[harmonic transition-state theory on RPBE//rev-vdW-DF2] elementary step SiCl4* → SiCl3* + Cl* on the Cl-precovered (5.2 per nm²) Si-terminated NiSi2(111) surface, in-plane cell area 1.15 nm² (remark: the reactant is unbound in this method, so this means little): log10 of the forward rate constant in s⁻¹ (200 °C) = -5.8, log10 of the forward rate constant in s⁻¹ (300 °C) = -2.6, log10 of the forward rate constant in s⁻¹ (400 °C) = -0.3
[harmonic transition-state theory on optB88-vdW//rev-vdW-DF2] the reaction CH3CCHCCH2* → CH3CCHCCH* + H* on Al-terminated NiAl(100) (remark: the same calculation in rev-vdW-DF2 missed its lab check on barriers): log10 of the forward rate constant in s⁻¹ (200 °C) = 4.0, log10 of the forward rate constant in s⁻¹ (300 °C) = 5.7, log10 of the forward rate constant in s⁻¹ (400 °C) = 6.9, log10 of the backward rate constant in s⁻¹ (300 °C, per site at unit coverages) = 4.4
[harmonic transition-state theory on rev-vdW-DF2] Al(CH3)2Cl2* + ZrCl3* → Zr(CH3)Cl3* + Al(CH3)Cl2* over Al-terminated ZrAl3(110) in the D0_23 structure (remark: this method missed its lab check on barriers; the saddle is only one stage's, and another may be higher; DFT didn't follow the whole path): log10 of the forward rate constant in s⁻¹ (200 °C, per site at unit coverages) = 5.0, log10 of the forward rate constant in s⁻¹ (300 °C, per site at unit coverages) = 6.2, log10 of the forward rate constant in s⁻¹ (400 °C, per site at unit coverages) = 7.0, log10 of the backward rate constant in s⁻¹ (300 °C, per site at unit coverages) = -0.6
[harmonic transition-state theory on optB88-vdW//rev-vdW-DF2] the reaction Al(Me-amd)(CH3)* → Al(Me-amd)* + CH3* on Al-terminated Ni2Al3(10-11), Me-amd: N,N'-dimethylacetamidinate (remark: the same calculation in rev-vdW-DF2 missed its lab check on barriers; the saddle has no imaginary mode on a rigid slab): log10 of the forward rate constant in s⁻¹ (200 °C) = -3.4, log10 of the forward rate constant in s⁻¹ (300 °C) = -0.7, log10 of the forward rate constant in s⁻¹ (400 °C) = 1.2, log10 of the backward rate constant in s⁻¹ (300 °C, per site at unit coverages) = 1.8
[harmonic transition-state theory on optB88-vdW//rev-vdW-DF2] surface reaction TiBr4* + SiI3* → TiBr3* + SiBrI3* on the Si-terminated TiSi(210) surface (axes b < c < a) (remark: the same calculation in rev-vdW-DF2 missed its lab check on barriers; an adsorbate has partly split; close to its periodic image, so may depend on the cell's size): log10 of the forward rate constant in s⁻¹ (200 °C, per site at unit coverages) = 0.5, log10 of the forward rate constant in s⁻¹ (300 °C, per site at unit coverages) = 2.6, log10 of the forward rate constant in s⁻¹ (400 °C, per site at unit coverages) = 4.0, log10 of the backward rate constant in s⁻¹ (300 °C, per site at unit coverages) = 5.8
[harmonic transition-state theory on optB88-vdW//rev-vdW-DF2] SiHCl2(ads) → SiHCl(ads) + Cl(ads) on Si-terminated tetragonal MoSi2(112) (remark: the same calculation in rev-vdW-DF2 missed its lab check on barriers; no saddle, as the path falls straight to the products): log10 of the forward rate constant in s⁻¹ (200 °C) = 8.4, log10 of the forward rate constant in s⁻¹ (300 °C) = 9.1, log10 of the forward rate constant in s⁻¹ (400 °C) = 9.5, log10 of the backward rate constant in s⁻¹ (300 °C, per site at unit coverages) = 6.5
[harmonic transition-state theory on RPBE//rev-vdW-DF2] reaction IrCp(CO)2* → IrCp(CO)* + CO* on Ir(111) precovered with 5.6 CO per nm², in-plane cell area 1.61 nm² (remark: an adsorbate's ring lies on the surface, and has nearly left its metal; may be too fast, as any rise to the separated fragments isn't counted; the reactant is unbound in this method, so this means little): log10 of the forward rate constant in s⁻¹ (200 °C) = 9.9, log10 of the forward rate constant in s⁻¹ (300 °C) = 10.4, log10 of the forward rate constant in s⁻¹ (400 °C) = 10.7
[harmonic transition-state theory on optB88-vdW//rev-vdW-DF2] the reaction AlI3* → AlI2* + I* on Al/Sc-terminated Al3Sc(111) precovered with 4.3 N(CH3)2 per nm², 1.16 nm² cell (remark: the same calculation in rev-vdW-DF2 missed its lab check on clean surfaces' barriers; an adsorbed state may be short-lived; the layer rearranges into a higher form than its reference, and a lower one may exist; may be too fast, as any rise to the separated fragments isn't counted): log10 of the forward rate constant in s⁻¹ (200 °C) = 5.8, log10 of the forward rate constant in s⁻¹ (300 °C) = 7.1, log10 of the forward rate constant in s⁻¹ (400 °C) = 7.9
[harmonic transition-state theory on r2SCAN+rVV10//rev-vdW-DF2] Si3H8* → SiH3SiHSiH3* + H* step on Si-terminated Mo3Si(110) at a CO precoverage of 3.0 nm⁻², in-plane cell area 1.35 nm² (remark: the same calculation in rev-vdW-DF2 missed its lab check on clean surfaces' barriers; it may split as it lands): log10 of the forward rate constant in s⁻¹ (200 °C) = 8.9, log10 of the forward rate constant in s⁻¹ (300 °C) = 9.7, log10 of the forward rate constant in s⁻¹ (400 °C) = 10.2
[harmonic transition-state theory on rev-vdW-DF2] the reaction Rh(CH3)(PF3)2* + H* → Rh(PF3)2* + CH4* on Rh(100) (remark: this method missed its lab check on barriers; a bond is so stretched that an adsorbate may be little more than its pieces; the barrier may be far too high, as the path may not begin at the reactant's lowest pose): log10 of the forward rate constant in s⁻¹ (200 °C, per site at unit coverages) = 5.4, log10 of the forward rate constant in s⁻¹ (300 °C, per site at unit coverages) = 6.8, log10 of the forward rate constant in s⁻¹ (400 °C, per site at unit coverages) = 7.8
[harmonic transition-state theory on optB88-vdW//rev-vdW-DF2] reaction Ti(cyclo[CCHCHCHCH])* → Ti* + cyclo[CCHCHCHCH]* on Al-terminated γ-TiAl(110) precovered with 15.3 Al per nm², in-plane cell area 1.37 nm² (remark: the same calculation in rev-vdW-DF2 missed its lab check on clean surfaces' barriers; the surface itself rearranges; the layer rearranges into a higher form than its reference, and a lower one may exist; the barrier may be far too high, as the path may not begin at the reactant's lowest pose; only an estimate, as no saddle converged): log10 of the forward rate constant in s⁻¹ (200 °C) = -12.1, log10 of the forward rate constant in s⁻¹ (300 °C) = -7.6, log10 of the forward rate constant in s⁻¹ (400 °C) = -4.5
[harmonic transition-state theory on r2SCAN+rVV10//rev-vdW-DF2] bond-breaking step MoO2Cl2* → MoOCl2* + oxygen adatom on molybdenum (321) with a preadsorbed NH density of 12.6 nm⁻², in-plane cell area 1.11 nm² (remark: the same calculation in rev-vdW-DF2 missed its lab check on clean surfaces' barriers; a bond is so stretched that an adsorbate may be little more than its pieces; it may split as it lands; the barrier may be far too high, as the path may not begin at the reactant's lowest pose; the layer rearranges into a higher form than its reference, and a lower one may exist; the barrier may be far too high, as the top wasn't joined to the reactant; no saddle, as the path falls straight to the products; may be too fast, as any rise to the separated fragments isn't counted): log10 of the forward rate constant in s⁻¹ (200 °C) = 5.8, log10 of the forward rate constant in s⁻¹ (300 °C) = 7.0, log10 of the forward rate constant in s⁻¹ (400 °C) = 7.8
[harmonic transition-state theory on rev-vdW-DF2] surface reaction Ti(CH3)Cl2(ads) → Ti(CH3)Cl(ads) + Cl(ads) on C49-TiSi2(021) with Si termination (lattice parameters a < c < b) (remark: this method missed its lab check on barriers; the surface itself rearranges; the saddle has no imaginary mode on a rigid slab; the barrier may be far too high, as the path may not begin at the reactant's lowest pose; the saddle is mainly another motion than the bond's breaking): log10 of the forward rate constant in s⁻¹ (200 °C) = 6.4, log10 of the forward rate constant in s⁻¹ (300 °C) = 7.5, log10 of the forward rate constant in s⁻¹ (400 °C) = 8.3
[harmonic transition-state theory on r2SCAN+rVV10//rev-vdW-DF2] the reaction Ru(acac)2(CO)2* → Ru(acac)(CO)2* + acac* on Al-terminated RuAl(100) precovered with 22.3 Ru per nm², 1.61 nm² cell, acac: acetylacetonate (remark: the same calculation in rev-vdW-DF2 missed its lab check on clean surfaces' barriers; may include the slab's own magnetism; the program warned about an electronic state; the search may have missed a lower arrangement of the layer; DFT didn't follow the whole path; may be too fast, as any rise to the separated fragments isn't counted): log10 of the forward rate constant in s⁻¹ (200 °C) = 7.1, log10 of the forward rate constant in s⁻¹ (300 °C) = 8.1, log10 of the forward rate constant in s⁻¹ (400 °C) = 8.8
[harmonic transition-state theory on optB88-vdW//rev-vdW-DF2] the reaction NH* + O* → OH* + N* on Pt(111) (remark: the same calculation in rev-vdW-DF2 missed its lab check on barriers): log10 of the forward rate constant in s⁻¹ (200 °C, per site at unit coverages) = -2.3, log10 of the forward rate constant in s⁻¹ (300 °C, per site at unit coverages) = 0.4, log10 of the forward rate constant in s⁻¹ (400 °C, per site at unit coverages) = 2.3, log10 of the backward rate constant in s⁻¹ (300 °C, per site at unit coverages) = 3.1
[harmonic transition-state theory on r2SCAN+rVV10//rev-vdW-DF2] the reaction CHCCHCCF2* → CCCHCCF2* + H* on Al/Cu-terminated θ-CuAl2(101) (remark: the same calculation in rev-vdW-DF2 missed its lab check on barriers; the surface itself rearranges): log10 of the forward rate constant in s⁻¹ (200 °C) = 2.5, log10 of the forward rate constant in s⁻¹ (300 °C) = 4.5, log10 of the forward rate constant in s⁻¹ (400 °C) = 5.9, log10 of the backward rate constant in s⁻¹ (300 °C, per site at unit coverages) = 3.9, log10 of the reaction probability per collision from the gas (300 °C) = 0.0